formula & space group & theory & result & expt. \\
\hline
Li3RuO4 & P2/c & HSE06 & ion-clamped dielectric constant 4.75; refractive index n 2.18; optical birefringence 0.365; below-gap reflectance 0.138; αe 9.41 Å³ per formula unit & - \\
orthorhombic Au2BaSiS4 & #23 & r²SCAN and r²SCAN+rVV10 & ion-clamped dielectric constant 5.96; ionic part of the relative permittivity 5.48; refractive index n 2.44; optical birefringence 0.198; below-gap reflectance 0.175; αe 28.5 Å³ per formula unit & - \\
monoclinic Sb2O5C & #8 & HSE06 & ion-clamped dielectric constant 3.94; refractive index n 1.98; optical birefringence 0.160; below-gap reflectance 0.109; αe 13.3 Å³ per formula unit & - \\
monoclinic ZnBa2O3 & #15 & r2SCAN & ion-clamped dielectric constant 4.02; ionic part of the relative permittivity 14.7; refractive index n 2.00; optical birefringence 0.046; below-gap reflectance 0.112; αe 12.5 Å³ per formula unit & - \\
Cs2UBr6 & Fm-3m & HSE06 & ion-clamped dielectric constant 3.00; refractive index n 1.73; optical birefringence 0.000; below-gap reflectance 0.072; αe 33.8 Å³ per formula unit & - \\
triclinic TiAuF6 & #2 & r²SCAN+U+rVV10 and HSE06 & ion-clamped dielectric constant 2.86; ionic part of the relative permittivity 6.52; refractive index n 1.69; optical birefringence 0.162; below-gap reflectance 0.066; αe 9.90 Å³ per formula unit & - \\
MgAl2Se4 & I-42m & r²SCAN and r²SCAN+rVV10 & ion-clamped dielectric constant 5.01; ionic part of the relative permittivity 2.43; refractive index n 2.24; optical birefringence 0.073; below-gap reflectance 0.146; αe 23.8 Å³ per formula unit & - \\
Ca3MgS4 & P4/mmm & r2SCAN & ion-clamped dielectric constant 4.73; refractive index n 2.17; optical birefringence 0.003; below-gap reflectance 0.137; αe 23.1 Å³ per formula unit; highest polar LO phonon frequency 389 cm⁻¹ & - \\
orthorhombic AlBa3F9 & #62 & r2SCAN & ion-clamped dielectric constant 2.28; refractive index n 1.51; optical birefringence 0.015; below-gap reflectance 0.041; αe 14.8 Å³ per formula unit; highest polar LO phonon frequency 658 cm⁻¹ & - \\
rhombohedral NiBa4O6 & #167 & r²SCAN+U & ion-clamped dielectric constant 5.10; ionic part of the relative permittivity 14.6; refractive index n 2.26; optical birefringence 0.027; below-gap reflectance 0.149; αe 25.6 Å³ per formula unit & - \\
Mg2FeO4 & Cmmm & HSE06 & ion-clamped dielectric constant 4.33; refractive index n 2.08; optical birefringence 0.663; below-gap reflectance 0.123; αe 8.95 Å³ per formula unit & - \\
triclinic Ti3O5F & #2 & HSE06 & ion-clamped dielectric constant 5.16; refractive index n 2.27; optical birefringence 0.320; below-gap reflectance 0.151; αe 13.6 Å³ per formula unit & - \\
tetragonal AlGaCoO4 & #76 & r²SCAN+U and HSE06 & ion-clamped dielectric constant 3.63; ionic part of the relative permittivity 5.59; refractive index n 1.91; optical birefringence 0.008; below-gap reflectance 0.097; αe 7.65 Å³ per formula unit & - \\
tilasite (CaMgAsO4F) & - & HSE06 & ion-clamped dielectric constant 2.73; refractive index n 1.65; optical birefringence 0.033; below-gap reflectance 0.060; αe 8.47 Å³ per formula unit & refractive index = 1.66 (tilasite, single crystal, at 589 nm, single listed index) \\
Na2Cd(PO4)F & Pnma & HSE06 & ion-clamped dielectric constant 2.50; refractive index n 1.58; optical birefringence 0.042; below-gap reflectance 0.050; αe 8.94 Å³ per formula unit & - \\
LiCaSb & Pnma & HSE06 & ion-clamped dielectric constant 8.92; refractive index n 2.99; optical birefringence 0.044; below-gap reflectance 0.248; αe 12.8 Å³ per formula unit & - \\